DFT results

At the r2SCAN level, TaVCu6Zn4 [I4/mmm] (at 20 GPa) shows an electronic DOS in a window of about ±0.4 eV centered on the Fermi energy of 0.438 states/eV per atom.